Calculated properties

crystal  symmetry  system  theory  IP [eV]
(11-20)-oriented MgPb2SSe2 surface  P3m1, No. 156  4.1 Å thick layer  sX-LDA  5.7
(11-20)-oriented ordered Cd0.4Zn0.6Se surface  R3m, No. 160  6.1 Å thick layer  GGA-PBEsol  5.7